First-principles data

compound, symmetry, case, method, remark, result, lab value
Ru2La5(100) slab, C2/c, La termination above Ru, r2SCAN meta-GGA, -, WF 2.56 eV, -
beta-gallium sesquiselenide, -, self-trapped hole (STH), r2SCAN meta-GGA, no self-trapped carrier was found, polaron self-trapping energy 0.00 eV, -
Pb2BO3Br, P321, Pm replacing Pb, r²SCAN with HSE06 band edges, -, ZPL energy for hole capture by the 0 charge state 3.59 eV; relaxation energy for hole capture in charge state 0 1.47 eV; average vibrational quantum for hole capture by a center of charge 0 27 meV; lower-bound Huang-Rhys factor for capture of a hole by the defect with charge 0 54.2; classical activation energy for non-radiative capture of a hole by the defect with charge 0 0.77 eV; emission maximum assuming radiative hole capture by a center of charge 0 2.12 eV, -
VCaO3(010) slab, P-1, "O termination above Ca, from the bulk band edges", HSE06 hybrid DFT, -, valence band maximum below the vacuum level 3.77 eV, -
wurtzite ZnO, P63mc, Cl on O's site next to Cl on O's site, HSE06 hybrid DFT, -, "binding energy Eb (p-type limit, EF = Ev, isolated defects minus complex) -0.49 eV; binding energy Eb (EF = Ev + Eg/2, isolated defects minus complex) -0.49 eV; binding energy Eb (n-type limit, EF = Ec, isolated defects minus complex) -0.49 eV; binding energy Eb (neutral pair from neutral constituents, isolated defects minus complex) -0.49 eV", -
c-elemental silicon, -, substitutional Au, r²SCAN with HSE06 band edges, -, transition level ε(0/+) measured from the VBM 0.45 eV; transition level ε(0/+) measured down from the CBM 0.70 eV; transition level ε(-/0) measured from the VBM 0.80 eV; transition level ε(-/0) measured down from the CBM 0.34 eV, "Si (Fd-3m): defect level above the valence band = 0.35 eV (for Au, donor level), defect level below the conduction band = 0.76 eV (for Au, donor), defect level above the valence band = 0.61 eV (for Au, acceptor, substitutional), defect level below the conduction band = 0.54 eV (for Au, acceptor, Au0/Au-)"
Al4CuNi15, P4/mmm, "neutral Cu vacancy, Cu-rich", r2SCAN meta-GGA, -, formation energy before geometry optimization 1.62 eV; total moment difference (final − initial) 0.6 μB, -
ScAlGe, Cmcm, "(010) surface, ending in Sc over Ge", r2SCAN meta-GGA, -, WF 2.92 eV, -
RhBiSe, P2_13, "H interstitial, in the growth that favours it most", r²SCAN with HSE06 band edges, -, E_form at the VBM (q = +1) 0.77 eV; E_form at the VBM (q = 0) 1.45 eV, -
garnet Y3Al5O12, -, "Co diffusing interstitially, neutral, unpaired electrons: 1", HSE06 hybrid DFT, this method missed its lab check, energy barrier for migration in three dimensions 0.37 eV, -
Cu2B2SeS3(20-1) slab, C2, "Cu termination above S, from the bulk band edges", r2SCAN meta-GGA, -, CBM depth below vacuum 2.97 eV, -
Ga2MgSiN4, I-42m, vanadium replacing Mg, r²SCAN with HSE06 band edges, -, number of unpaired electrons (q = +3) 0.00; number of unpaired electrons (q = +2) 1; number of unpaired electrons (q = +1) 2; number of unpaired electrons (q = 0) 3, -
Na4AgF5, Immm, "interstitial H, in the growth that favours it most", r²SCAN with HSE06 band edges, -, formation energy with the Fermi level at midgap 2.77 eV, -
ZnPt2RhSc4(0001) slab, R-3m, "Zn termination above Sc and, on the other side, Sc termination above Pt", r2SCAN meta-GGA, -, average surface energy 1.40 J m⁻²; mean surface stress (fxx + fyy)/2 (tension positive) 1.6 N/m, -
SrBa2TeO6(11-1) slab, C2/m, "O termination above SrTeO2, from the bulk band edges", HSE06 hybrid DFT, -, CBM depth below vacuum 0.68 eV, -
calcium pyrovanadate(001) slab, C2/m, "a half layer of Ca termination above 2 O, from the bulk band edges", HSE06 hybrid DFT, -, valence band maximum below the vacuum level 8.71 eV, -
SrSb2F12, P-1, self-trapped electron, r²SCAN+rVV10, -, polaron self-trapping energy 1.32 eV; trap level below the conduction band edge 3.46 eV; distortion energy E_dist 2.14 eV; hopping energy barrier E_hop 0.75 eV, -
Ga7Se10, R32, -, r²SCAN+rVV10, -, E_above_hull 3 meV/atom; cohesive energy 3.53 eV atom⁻¹; crystallographic density Dx 4.98 g cm⁻³, -
hexagonal lanthanum(III) oxide, -, C replacing O, PBE0, the host may rearrange around C_O(+2), transition level ε(0/2+) measured from the VBM 3.37 eV, -
PaIn2RbBr8, P2/m, -, r²SCAN+rVV10, -, nearest-neighbour Pa–Br distance 2.68 angstrom; nearest-neighbour In–Br distance 2.95 angstrom; nearest-neighbour Rb–Br distance 3.44 angstrom, -
YbCsS2(10-14) slab, R-3m, S termination above CsYb, r²SCAN+rVV10, -, half the trace of the surface stress tensor (tensile positive) 0.6 N/m, -
ZnTe, P63mc, "F on Te's site, site 2b at 1/3 2/3 0.84, in the growth that favours it most", r²SCAN+rVV10 with HSE06 band edges, -, formation energy with the Fermi level at midgap 1.96 eV, -
m-hafnium dioxide, -, Sr replacing Hf next to the O vacancy, r2SCAN meta-GGA, -, E(d = 3.57 Å) − E(nearest pair) for q = 0 (lowest found) 1.00 eV; E(d = 3.73 Å) − E(nearest pair) for q = 0 (lowest found) 1.38 eV; E(d = 3.92 Å) − E(nearest pair) for q = 0 (lowest found) 1.16 eV; E(d = 4.28 Å) − E(nearest pair) for q = 0 (lowest found) 1.33 eV; E(d = 4.52 Å) − E(nearest pair) for q = 0 (lowest found) 1.27 eV; E(d = 4.77 Å) − E(nearest pair) for q = 0 (lowest found) 1.14 eV, -
H-LaBO3, P21/m, "(11-1) surface, ending in O over O and O, from the bulk band edges", r2SCAN meta-GGA, -, CBM depth below vacuum 1.54 eV, -
bixbyite indium sesquioxide, -, "Mo diffusing interstitially, +6 charge state", HSE06 hybrid DFT, "r2SCAN's barrier changed by -0.56 eV from the smaller supercell to the larger, so it may not be converged in the cell's size; In r2SCAN another form that isn't compact lies up to 0.7 eV below the one that the barrier counts from; The lowest form's or the saddle's largest moves, in the smaller cell and then in HSE06, add up to over 0.8 Å, so HSE06's value is less sure; r2SCAN's value in the smaller cell, where this and the later corrections are taken, differs from the larger cell's by 0.56 eV; this method missed its lab check", energy barrier for migration in three dimensions 2.17 eV, -
rutile germanium oxide, P4_2/mnm, "vacancy-assisted diffusion of substitutional Cl on O sites, +3 charge state", r2SCAN meta-GGA, "The guest and the vacancy have formal charges of one sign, so they may repel, and be kept together only by the definition", 3D migration energy barrier Em 1.84 eV; highest saddle-point energy for solute jumps 0.53 eV, -
Cu3AsSe2S2, C2, "(001) surface, ending in half a plane of Cu over Se", r2SCAN meta-GGA, -, WF 4.79 eV, -
Ir2Zn11, I-43m, "Ir and Zn on each other's sites, charge: 0", r2SCAN meta-GGA, -, formation energy of a close antisite pair 0.19 eV, -
ilmenite-type LiNbO3, R-3, interstitial H, r²SCAN with HSE06 band edges, further charges may be stable, transition level ε(-/+) measured from the VBM 4.07 eV; transition level ε(-/+) measured down from the CBM 1.42 eV, -
In6PtGe2O9, Fm-3m, antisite Pt on the Ge sublattice, r²SCAN with HSE06 band edges, -, ZPL energy for hole capture by the -2 charge state 1.42 eV; relaxation energy for hole capture in charge state -2 0.28 eV; average vibrational quantum for hole capture by a center of charge -2 48 meV; lower-bound Huang-Rhys factor for capture of a hole by the defect with charge -2 5.8; classical activation energy for non-radiative capture of a hole by the defect with charge -2 1.16 eV; emission maximum assuming radiative hole capture by a center of charge -2 1.14 eV, -
Sc5Bi3S, P63/mcm, "(0001) surface, ending in half a plane of Sc2S over Sc3Bi3", r2SCAN meta-GGA, -, displacement of surface scandium atoms away from the middle of the slab -0.21 angstrom; displacement of surface sulfur atoms away from the middle of the slab -0.10 angstrom, -
Ca2Ba3Si2N6, C2/c, Si vacancy, r²SCAN with HSE06 band edges, -, number of unpaired electrons (q = +4) 0.00; number of unpaired electrons (q = +2) 0.00; number of unpaired electrons (q = +1) 1; number of unpaired electrons (q = 0) 0.00; number of unpaired electrons (q = -2) 2; number of unpaired electrons (q = -4) 0.00, -